interstitial H near the interface of amorphous Al2O3 on β-Ga2O3(-201), d = 1.1 Å from interface 2 into a-Al2O3, bonding: 1 O (q = +1), 1 Ga (q = -1) by DFT-HSE06 (remark: one site in one model; a metastable level; the H stays a proton, with its electrons on the stack's own atoms; this method missed its lab check; includes rebonding) → vertical level above valence band of β-Ga2O3 (charge -1 to 0) 0.79 eV, reorganization energy in the final charge state, q = -1 → 0 1.81 eV, total mass-weighted displacement, 0/-1 4.6 amu^½ Å